Simulation summary

GeBiTe3 in P-31m, sheet, 2 layers
functional: r2SCAN+D3(BJ)-ATM
conduction band minimum below the vacuum level: 4.24 eV

Mg2STe in R3m, (11-20) surface, thickness t = 8.5 Å
functional: GGA-PBEsol
conduction band minimum below the vacuum level: 3.38 eV

CdZnSSe in Pm, (010) surface, thickness t = 14.1 Å
functional: HSE
conduction band minimum below the vacuum level: 3.79 eV

CdHgZn3Te5 in R3m, (11-20) surface, 6.6 Å film
functional: HSE
conduction band minimum below the vacuum level: 3.51 eV

Ca2CdSb2 in Pnma, (001) surface, thickness t = 8.7 Å
functional: HSE03
conduction band minimum below the vacuum level: 2.54 eV

BaHgAsF in P4/nmm, (100) surface, thickness t = 4.4 Å
functional: TM
conduction band minimum below the vacuum level: 3.16 eV

NdY3S6 in P21/m, (010) surface, 3.9 Å film
functional: GGA-PBEsol
conduction band minimum below the vacuum level: 4.73 eV

Rb2MgClBr3 in Immm, (100) surface, 5.0 Å film
functional: r2SCAN+D3(BJ)
conduction band minimum below the vacuum level: 1.51 eV

Hf2SnS5Se, Se_S^0 (site 2 of 5) in a sheet, 27-atom host supercell
functional: HSEsol
remark: doubtful
conduction band minimum below the vacuum level: 5.29 eV

tetragonal WO3 in P4/ncc, (101) surface, 6.6 Å film
functional: GGA-PBEsol
conduction band minimum below the vacuum level: 6.15 eV
expt.: WO3 (P21/c): electron affinity = 6.4 eV

Sb2SeTe2 in P-1, 2D sheet, 2 layers thick
functional: LAK
conduction band minimum below the vacuum level: 4.17 eV

TiGeO4 in I-4m2, (100) surface, thickness t = 5.6 Å
functional: r²SCAN
conduction band minimum below the vacuum level: 4.35 eV

Ge6SiC in Cm, (010) surface, thickness t = 9.4 Å
functional: HISS
conduction band minimum below the vacuum level: 4.50 eV

In5PAs2Sb2 in I-4m2, (100) surface, thickness t = 6.6 Å
functional: r²SCAN
conduction band minimum below the vacuum level: 4.41 eV

ZnSeF in C2, (100) surface, 6.8 Å film
functional: GGA-PBEsol
conduction band minimum below the vacuum level: 5.60 eV

CsTl2NbTe4 in I-42m, (001) surface, thickness t = 18.0 Å
functional: LDA
conduction band minimum below the vacuum level: 3.88 eV

MgZn3SeTe3 in Cm, (010) surface, 4.3 Å film
functional: LDA
conduction band minimum below the vacuum level: 3.17 eV

TlAsTe2 in R3m, (11-20) surface, thickness t = 4.2 Å
functional: BEEF-vdW
conduction band minimum below the vacuum level: 3.90 eV

alpha-UO3 in P-3m1, (10-10) surface, thickness t = 16.3 Å
functional: r2SCAN+D3(BJ)
conduction band minimum below the vacuum level: 5.60 eV

SrO3 in Aea2, (100) surface, thickness t = 11.7 Å
functional: EV93
conduction band minimum below the vacuum level: 1.42 eV

MgZrN2 in Pnma, (001) surface, thickness t = 11.1 Å
functional: GGA-PBEsol
conduction band minimum below the vacuum level: 2.01 eV

Hg4ZnSe4Te in Imm2, (100) surface, thickness t = 8.6 Å
functional: PBEsol+D3(BJ)
conduction band minimum below the vacuum level: 4.51 eV

YbCuBi in P6_3mc, (10-10) surface, thickness t = 4.0 Å
functional: v2-sregTM
remark: 4f levels left out
conduction band minimum below the vacuum level: 3.49 eV

Hf2N2O in P2_1/m, (010) surface, thickness t = 5.1 Å
functional: r2SCAN+rVV10
conduction band minimum below the vacuum level: 2.51 eV

In3GaPSb3 in R3m, (11-20) surface, thickness t = 6.6 Å
functional: HISS
conduction band minimum below the vacuum level: 4.38 eV

Na2SrCoO4 in I-4, (100) surface, 14.2 Å film
functional: HISS
conduction band minimum below the vacuum level: 4.08 eV

Al4GaP3As2 in Cm, (010) surface, thickness t = 5.9 Å
functional: GGA-PBEsol
conduction band minimum below the vacuum level: 5.17 eV

SnHgS2 in P-3m1, (11-20) surface, thickness t = 9.1 Å
functional: TM
conduction band minimum below the vacuum level: 4.56 eV

SiGe in C2/m, (001) surface, 20.1-Å-thick slab passivated with hydrogen
functional: GGA-PBEsol
remark: doubtful: the cell's symmetry or starting geometry may have kept it from a lower structure
conduction band minimum below the vacuum level: 3.79 eV

TlNO2 in P3121, (10-10) surface, 6.4 Å film
functional: HSE12s
conduction band minimum below the vacuum level: 2.67 eV

Cu2TeCl6 in R-3, 2D sheet, 2 layers thick
functional: HSE06+D3
conduction band minimum below the vacuum level: 3.96 eV

LiInSe2 in R-3m, (10-10) surface, 6.7 Å film
functional: LDA
conduction band minimum below the vacuum level: 4.82 eV